Calculations on Ta₂Nb₂Pd in Fmmm with r²SCAN yield a net spin moment of 0.00 μB per atom.
With r²SCAN, we obtain for Ca4Gd3At17 in C2/m (remark: the magnetic order is undecided) a net spin moment of 0.29 μB per atom.